{"compound": "YV2Ge2", "space_group": "I4/mmm", "method": "PBEsol", "N(E) within ~0.2 eV of EF [states/eV per atom]": 0.392, "isotropic shear modulus μ (Hill approximation) [GPa]": 53.80, "Hill Young's modulus EH [GPa]": 142.0, "C11 [GPa]": 155.5, "C12 [GPa]": 137.6, "C13 [GPa]": 85.69}
{"compound": "Si7C", "space_group": "Amm2", "system": "+1.12% shear strain between [100] and [001]", "method": "SCAN+rVV10", "N(E) within ~0.2 eV of EF [states/eV per atom]": 0.059, "energy relative to the unstrained structure [meV atom⁻¹]": 0.598, "shear stress [GPa]": 0.987}
{"compound": "AlB2-type tungsten diboride", "method": "r2SCAN", "N(E) within ~0.2 eV of EF [states/eV per atom]": 0.442, "⟨vF⟩ [10⁵ m/s]": 7.548}
{"compound": "Pt2NiGa", "space_group": "P4/mmm", "system": "+4.5% shear strain between [001] and [100]", "method": "HSE06", "remark": "doubtful: the cells may be in different spin or electronic states, so their differences needn't come from the stated change", "N(E) within ~0.2 eV of EF [states/eV per atom]": 0.248, "electron spin polarization in an energy window around EF [%]": -30.28, "largest local magnetic moment (spin contribution) [μ_B]": 0.970, "energy relative to the unstrained structure [meV atom⁻¹]": -17.27}
{"compound": "TaSnSSe3", "space_group": "P3m1", "system": "+3% shear strain between [11-20] and [1-100]", "method": "rVV10", "N(E) within ~0.2 eV of EF [states/eV per atom]": 0.418, "energy relative to the unstrained structure [meV atom⁻¹]": 2.865, "shear stress [GPa]": 1.243}
{"compound": "PtPdSe4", "space_group": "C2/m", "system": "+1.5% biaxial strain in the (100) plane, other dimensions held", "method": "mTASK", "N(E) within ~0.2 eV of EF [states/eV per atom]": 0.264}
{"compound": "La3Zn2Si", "space_group": "P4/mmm", "method": "HSE06", "N(E) within ~0.2 eV of EF [states/eV per atom]": 0.843}
{"compound": "In4N3Sb", "space_group": "P3m1", "system": "on the lattice of In4N3As", "method": "HSEsol+SOC", "N(E) within ~0.2 eV of EF [states/eV per atom]": 0.146}